Computed values

Compound, Method, Remark, Density [g/cm³], Young's modulus [GPa], Mean coordination, Mean bond length [Å], Formation energy [eV/atom]
melt-quenched amorphous Ge0.21As0.18Se0.61, r2SCAN+rVV10, a learned potential made the glass, 4.226, 14.912, 2.593, 2.402, -0.135